DFT results

## pristine cobalt (0001) surface, recoil ejection of Co from the surface, one trajectory, outermost Co atom holding 9 Co-Co bonds to the surface given 7.9 eV at 25° from the outward surface normal, random unshadowed azimuth, cell area 0.63 nm², T = 0 K
r2SCAN molecular dynamics results
rise of the Co (at 104.24 fs): 3.54 Å
rise of the Co (at 131.43 fs): 4.01 Å
rise of the Co (at 169.38 fs): 4.50 Å